First-principles data

Calculations on Si3N4 in P63/m (β-Si3N4-type structure, in tension along [2-1-13], other stresses relaxed) with r2SCAN yield a minimum Si–N distance at maximum stress among atoms that are neighbors in the unstrained crystal of 1.73 angstrom and a length of the longest original Si–N bond at the stress maximum of 1.87 angstrom.

Calculations on gaseous Si(NMe2)4⁺ (doublet, cation of: tetrakis(dimethylamino)silane) with ωB97X-D3(BJ) yield a shortest centre–ligand Si–N bond distance of 1.688 angstrom, a longest center-to-ligand Si–N distance of 1.754 angstrom, a smallest angle subtended at silicon by two bonded nitrogen atoms of 95 deg and a ∠(N–Si–N)_max of 122 deg.

Calculations on gaseous Si(NH2)(NMe2)2⁺ (singlet, cation of: amidobis(dimethylamido)silicon) with ωB97X-D3(BJ) yield a shortest centre–ligand Si–N bond distance of 1.650 angstrom, a longest center-to-ligand Si–N distance of 1.656 angstrom, a smallest angle subtended at silicon by two bonded nitrogen atoms of 119 deg and a ∠(N–Si–N)_max of 122 deg.

Calculations on gaseous Si(NMe2)3(NEtMe)⁺ (doublet, cation of: tris(dimethylamino)(ethylmethylamino)silane) with ωB97X-D3(BJ) yield a shortest centre–ligand Si–N bond distance of 1.686 angstrom, a longest center-to-ligand Si–N distance of 1.877 angstrom, a smallest angle subtended at silicon by two bonded nitrogen atoms of 101 deg and a ∠(N–Si–N)_max of 116 deg.